formula, case, functional, remark, mean Born effective charge of La [e], mean Born effective charge of Hf [e], mean Born effective charge of Zr [e], mean Born effective charge of V [e], mean Born effective charge of O [e]
"La+V co-substituted Hf0.5Zr0.5O2 with the tetragonal P42/nmc structure (cation-site fractions: 9.38% La, 9.38% V)", "σ = 0, single SQS configuration, Hf13Zr13La3V3O64", r²SCAN+rVV10, "the tetragonal cell is distorted, and is tetragonal only on average", 4.33, 5.35, 5.42, 4.92, -2.62